Calculated properties

[GGA-PBE] orthorhombic Cu2GeSe3 in Imm2, (100) surface, 6.0 Å film: electronic DOS in a window of about ±0.2 eV centered on the Fermi energy = 0.416 states/eV per atom
[r²SCAN] Na3BiO4 in I-42m, (100) surface, 7.9 Å film: specific surface energy = 0.82 J/m2
[r²SCAN] MgCdS2 in P4/mmm, (110)-oriented surface, film thickness 15.9 Å: ionization energy = 5.01 eV
[GGA-PBE] AgAl3 in P4/mmm, neutral carbon in an interstitial position (C_i), 32-atom supercell at -1% (001) epitaxial strain: largest host-atom relaxation distance = 0.301 Å
[PET-OMat-S (machine-learned potential)] Ca2WMoO8 in I-4: B_0 = 74 GPa
[HSE06@PBE] W2MoS3Se3 in Cm, two-dimensional crystal, 1-layer slab (remark: doubtful): ionization energy = 5.47 eV
[PBE+D3(BJ)] Mg2SSe in P3m1, (11-20)-oriented surface, film thickness 4.1 Å (remark: doubtful: it includes the strain energy of another functional's geometry): specific surface energy = 0.62 J/m2
[GFN1-xTB (tight binding)] SnSi11 in Cm: B_0 = 81 GPa